Calculated properties

Calculations on iridarsenite (IrAs2) (P21/c) with ensemble Monte Carlo (on r2SCAN's valleys corrected by HSE06) yield an electron mobility parallel to the electric field (Monte Carlo) of 16 cm²/Vs, an average electron energy at 100 kV/cm of 0.048 eV, a transient electron drift velocity averaged over the initial 50 nm at 100 kV/cm of 0.13 10⁷ cm/s and a drift velocity of electrons in an electric field of 100 kV/cm of 0.13 10⁷ cm/s.